First-principles data

## CdSbAlS4 (I-4)
PBE results
hole effective mass m_h* harmonically averaged over directions: 0.739 m0

## Pb2HfSnO6 (P4/mmm)
PBE results
hole effective mass m_h* harmonically averaged over directions: 1.701 m0

## α-Ga4GeO8, [010]–[001] shear strain: +6.75%
PBEsol results
hole effective mass m_h* harmonically averaged over directions: 2.920 m0
E_strained − E_unstrained: 13.02 meV atom⁻¹
stress in shear: 5.584 GPa

## orthorhombic WSnO4, (010)-plane biaxial strain: -1.2%
r2SCAN results
hole effective mass m_h* harmonically averaged over directions: 1.326 m0
E_strained − E_unstrained: 2.611 meV atom⁻¹
mean in-plane stress σ_∥ (positive = tensile): -2.227 GPa

## Si2CN4 (Aea2)
PBEsol results
remark: doubtful
hole effective mass m_h* harmonically averaged over directions: 1.918 m0

## cesium sodium yttrium fluoride (Cs2NaYF6) (Fm-3m)
rev-vdW-DF2 results
remark: doubtful
hole effective mass m_h* harmonically averaged over directions: 3.648 m0

## PbSrTi2O6 (P4mm), on the lattice of BaSrTi2O6
PBEsol results
remark: doubtful
hole effective mass m_h* harmonically averaged over directions: 1.571 m0

## LaYAl2O6 (lanthanum yttrium aluminum oxide) (R32), uniaxial strain ∥ [11-20]: +3.6%, transverse dimensions constant
r2SCAN results
remark: doubtful: the cells may differ in a second way, such as a distortion that only some of them made, so their differences needn't come from the stated change
hole effective mass m_h* harmonically averaged over directions: 1.082 m0
E_strained − E_unstrained: 14.33 meV atom⁻¹

## Be3Cd4SeTe6 (Cm)
PBEsol results
hole effective mass m_h* harmonically averaged over directions: 0.268 m0

## Mg3S2Se (R3)
PBEsol results
hole effective mass m_h* harmonically averaged over directions: 0.678 m0

## HfZrTi2O8 (C222), +1.5% uniaxial strain along [010]
r2SCAN results
remark: doubtful
hole effective mass m_h* harmonically averaged over directions: 2.944 m0

## silver lead pyrophosphate (Ag2PbP2O7) (P-1), ε_[100] = -2%, uniaxial
PBEsol results
remark: doubtful
hole effective mass m_h* harmonically averaged over directions: 2.900 m0

## NaY2FeO6 (R-3), +3% uniaxial strain along [0001], other dimensions held
r2SCAN results
hole effective mass m_h* harmonically averaged over directions: 3.315 m0
maximum local spin moment: 2.619 μB
E_strained − E_unstrained: 4.918 meV atom⁻¹
uniaxial stress (tension positive): 4.588 GPa

## InBN2 (P3m1)
LDA results
hole effective mass m_h* harmonically averaged over directions: 0.396 m0

## monoclinic InGaO3 (C2/m), -0.8% biaxial strain in the (001) plane
LDA results
remark: doubtful
hole effective mass m_h* harmonically averaged over directions: 3.485 m0

## YInN2 (yttrium indium nitride) (I41/amd)
LDA results
hole effective mass m_h* harmonically averaged over directions: 0.606 m0